First-principles data

Calculations on a pair made of a Mg substitutional on Al and an Y substitutional on Al in sapphire (Al2O3) (charge 0, spin 1/2, about C1 symmetry, nucleus: O with 4 Al at 1.86 to 1.99 Å, 2.55 Å from the atom with the most spin) with HSE06 yield a net p spin on the atom (in its PAW sphere) of 0.041 electrons.
With HSE06, we obtain for a Cd substitutional on Zr in monoclinic ZrO2 (charge -1, spin 1/2, about C1 symmetry, nucleus: O with 3 Zr at 2.14 to 2.24 Å and 1 Cd at 2.34 Å, 2.68 Å from the atom with the most spin) (remark: this charge is never the stable one) a net p spin on the atom (in its PAW sphere) of 0.028 electrons.
Calculations on a Cd substitutional on Ga in monoclinic Ga2O3 (charge 0, spin 1/2, on the Ga site with 6 O at a mean 2.00 Å, about C1 symmetry, nucleus: O with 3 Ga at 1.85 to 2.05 Å and 1 Cd at 2.21 Å, 3.07 Å from the atom with the most spin) with HSE06 yield a net p spin on the atom (in its PAW sphere) of 0.042 electrons.
With HSE06, we obtain for Ta on Hf's site next to Zr on Hf's site in HfO2 (Pca21) (charge -1, spin 1, about C1 symmetry, nucleus: O with 2 Hf at 2.03 to 2.10 Å and 1 Zr at 2.16 Å, 3.56 Å from the atom with the most spin) (remark: the electron may be partly the host's own) a net p spin on the atom (in its PAW sphere) of 0.010 electrons.
Calculations on Al on Ga's site next to Li on Ga's site in wurtzite GaN (P63mc) (charge 0, spin 1, about C1 symmetry, nucleus: Li with 4 N at 1.92 to 2.32 Å, part of the defect, 2.27 Å from the atom with the most spin) with HSE06 yield a net p spin on the atom (in its PAW sphere) of 0.006 electrons.
Calculations on a Ni substitutional on B in zinc-blende BN (charge -1, spin 1, about Cs symmetry, nucleus: N with 3 B at 1.49 to 1.51 Å and 1 Ni at 1.81 Å, 1.81 Å from the atom with the most spin) with HSE06 yield a net p spin on the atom (in its PAW sphere) of 0.062 electrons.
With HSE06, we obtain for a pair made of a Be substitutional on Al and an Y substitutional on Al in w-AlN (charge 0, spin 1/2, about C1 symmetry, nucleus: Be with 4 N at 1.79 to 1.83 Å, part of the defect, 1.83 Å from the atom with the most spin) a net p spin on the atom (in its PAW sphere) of -0.003 electrons.
Calculations on Sc on Hf's site in HfSiO4 (I41/amd) (charge 0, spin 1/2, about C1 symmetry, nucleus: O with 1 Si at 1.61 Å and 2 Hf at 2.12 to 2.26 Å, 2.63 Å from the atom with the most spin) with HSE06 (remark: a lower, rearranged state exists) yield a net p spin on the atom (in its PAW sphere) of 0.035 electrons.